Calculated properties

Compound	Space group	Case	Method	Remark	Result
theta-alumina	No. 12	Si_Al center, lowest-energy configuration for each charge state	HSE	not checked against measurements	minimum principal component of the elastic dipole tensor, charge state +1, Fermi level at the valence band maximum (positive for expansion) -4.6 eV; second-largest principal value of the elastic dipole tensor Pij at q = +1 with the Fermi level at the valence band edge (positive sign for expansion) -2.4 eV; largest principal value of the elastic dipole tensor in charge state +1 with the Fermi level at the VBM (positive for lattice expansion) -0.3 eV
amorphous SiO2 with 4.1 OH/nm²	-	inhibitor layer of CF3C2H4SH (bound by CF3C2H4SH + OH* → C3H4SF3* + H2O), 1.45 nm² of surface per supercell	r2SCAN+rVV10	this method missed its lab check on layers' densities and losses; one patch of a glass that a learned potential made; the slab has a lower form; this layer may not form	mean reaction energy of the molecules added between 0 and 0.7 per nm² 0.26 eV; mean reaction energy of the molecules added between 0.7 and 1.4 per nm² 0.43 eV; mean reaction energy of the molecules added between 1.4 and 2.1 per nm² 0.33 eV; mean reaction energy of the molecules added between 2.1 and 2.8 per nm² 0.40 eV
aqueous conversion of [Ag(C2H4NO2)(H2O)3] (distorted seesaw, singlet, ligand bound by 1 amine N) to [Ag(C2H4NO2)(H2O)] (T-shaped, singlet, ligand bound by 1 amine N and 1 carboxyl O)	-	balanced by liquid water; ligand, in any protonation state: glycinate	r2SCAN-D4/SMD//B3LYP-D4 with no outer waters	not checked against measurements	standard ΔG at 25 °C -8.8 kJ/mol
O vacancy with added N near the amorphous SiO2/amorphous InGaZnO4 interface (model 2)	-	2.3 Å into the a-InGaZnO4 from interface 1	TASK	one site in one model; a metastable level in HSE06; the glass itself may hold the carrier; the same calculation in HSE06 missed its lab check	trap energy ET − EV for the 0/-1 transition, with respect to the a-InGaZnO4 valence band 0.89 eV
Ir (iridium)	-	Pd_Ir–V_Ir pair, most stable configuration on the diffusion path	GGA-PBEsol	this method missed its lab check	P_min, lowest principal value of the elastic dipole tensor Pij (P > 0 for expansion) -11.9 eV; median of the three elastic dipole tensor eigenvalues (positive when the crystal tends to expand) -11.7 eV; largest eigenvalue of the defect force-dipole tensor (positive when the defect expands the lattice) -11.1 eV
gaseous InMe3(NH3)	-	name: amminetrimethylindium	ωB97M-V without VV10//ωB97X-D3(BJ)	not checked against measurements	isotropic static electronic polarizability 13.7 Å^3
rhombohedral barium titanate	No. 160	Al_Ti center	r²SCAN	-	unpaired electron number in the q = +1 state 0.0; unpaired electron number in the q = 0 state 1; unpaired electron number in the q = -1 state 0.0
Ru	P63/mmc	free-standing 1.21 nm diameter [2-1-10] nanowire, 23 atoms per repeat, 300 K, current along the wire	PBEsol + non-self-consistent spin-orbit coupling on rescaled r2SCAN geometries	not checked against measurements; functionals differ widely on its moments; its moments gain little, and may vanish with more k-points	ballistic conductance Gb 20.9 G₀; area-normalized ballistic conductance 1.42 ×10¹⁵ S/m²; ratio of ballistic conductance per cross-sectional area to that of the bulk 0.975; electrical conductivity normalized to the bulk value for the same constant relaxation time 0.579
a vacancy of Ta in amorphous Ta4N5	-	mean over sites	PBEsol on r2SCAN geometries	not checked against measurements; a learned potential made the glass; sites were chosen for an easy hop of the host's atom	activation barrier for an adjacent Ta atom to fill the vacancy 0.95 eV
(42-63) twin boundary of TaN in its WC-type structure	-	-	r²SCAN	not checked against measurements; a lower structure may exist	interfacial energy of the grain boundary 3.220 J/m2; grain boundary excess volume per unit area 0.53 Å
reaction 3 Al3Ti(s) + AlH3(N(CH3)3)(g) → AlN(s) + 3 TiC(s) + 9 Al(s) + 6 H2(g)	-	-	rev-vdW-DF2	this method missed its lab check, putting depositions too far uphill	reaction energy (electronic) -2.67 eV; ΔG_rxn (200 °C, each gas at 1 bar) -6.53 eV; ΔG_rxn (300 °C, each gas at 1 bar) -7.11 eV; ΔG_rxn (400 °C, each gas at 1 bar) -7.70 eV
gaseous Mo(CO)4(NMe3)⁻	-	doublet, anion of: tetracarbonyl(trimethylamine)molybdenum	ωB97X-D3(BJ)	-	highest Hirshfeld spin density on any one CO ligand 0.28; Hirshfeld spin population on the trimethylamine ligand 0.08